DFT results

DFT (r2SCAN) run on wurtzite BeO (P63mc), B on Be's site next to a vacancy of Be, charge -1 finished: Be Bader charge (one atom, 3.3 Å from the defect center) = 1.72 e, avg. Bader charge (2 Be sites, 3.5 Å from defect center) = 1.72 e, avg. Bader charge (2 Be sites, 3.8 Å from defect center) = 1.72 e
DFT (r2SCAN) run on GaN, complex formed by an arsenic-for-nitrogen substitution and a beryllium-for-gallium substitution, charge -1, atom: Be with 3 N at 1.78 Å and 1 As at 2.12 Å, part of the defect finished: ground-state q_Bader(Be) = 1.68 e